| compound | symmetry | method | remark | result |
|---|---|---|---|---|
| Ta₄Ga₂CN | #164 | HSE06 | doubtful: the k-mesh, or the interpolation on it, may be too coarse | density of states within about 0.2 eV of the Fermi level 0.228 states/eV per atom |
| VCo | #11 | r2SCAN | - | density of states within about 0.2 eV of the Fermi level 0.871 states/eV per atom; mean Fermi velocity 3.065 10⁵ m/s |